Computed values

## Ba2IrO4 (I4/mmm), Lu substituting for Ba, 1 in 10
vdW-DF2 results
N(E) within ~0.4 eV of E<sub>F</sub>: 0.441 states/eV per atom

## AgCuCdSiTe<sub>4</sub> (I-4, #82)
PBEsol results
calculated widest band gap in the vicinity of the Fermi level: 0.268 eV
calculated E<sub>gap</sub> (HOMO-LUMO): 0.268 eV

## SrLaAg<sub>2</sub>Ge<sub>2</sub> (P-3m1, #164), neutral hydrogen interstitial (H<sub>i</sub>), 24 atoms per supercell
PBEsol results
N(E) within ~0.4 eV of E<sub>F</sub>: 0.518 states/eV per atom

## Ga<sub>3</sub>AlBAs<sub>5</sub> (Cm, #8)
r2SCAN results
calculated smallest direct gap: 1.219 eV

## Hg<sub>5</sub>ZnSeTe<sub>5</sub> (P1, #1), neutral interstitial zinc (Zn<sub>i</sub>), 36-atom simulation cell, with respect to the elemental phases
r2SCAN results
remark: doubtful
formation energy: 1.25 eV

## SnGe<sub>7</sub> (P-4m2, #115), neutral germanium-site vacancy (VGe) (site 2 of 4), 32-atom supercell, Ge-rich conditions
rev-vdW-DF2 results
remark: doubtful: it includes the strain energy of another functional's geometry
formation energy: 0.89 eV

## Sr<sub>3</sub>PbTe<sub>4</sub> (P4/mmm, #123), (110)-oriented surface, slab thickness = 13.1 Å
vdW-DF2 results
remark: doubtful: it includes the strain energy of another functional's geometry
surface energy per unit area: 0.32 J/m²

## Sc3In3Sb2Te4 (P-1)
SevenNet-l3i5 (machine-learned potential) results
formation energy per atom: -0.69 eV atom⁻¹